{"compound": "monoclinic HfO2", "space_group": "P21/c", "system": "C on O's site next to a vacancy of O, charge +1, spin 1/2, on the O site with 4 Hf at a mean 2.20 Å and the O site with 3 Hf at a mean 2.08 Å, about C1 symmetry, nucleus: O with 3 Hf at 2.05 to 2.12 Å, 4.4 Å from the atom with the most spin", "method": "HSE06", "remark": "this charge is never the stable one", "¹⁷O A-tensor eigenvalue of smallest magnitude [MHz]": -7.72, "intermediate-magnitude principal value of the ¹⁷O hyperfine tensor [MHz]": -7.77, "¹⁷O HFC principal value Aii (greatest in magnitude) [MHz]": -16.1, "core-polarization contribution to the ¹⁷O isotropic hyperfine coupling constant [MHz]": 2.16}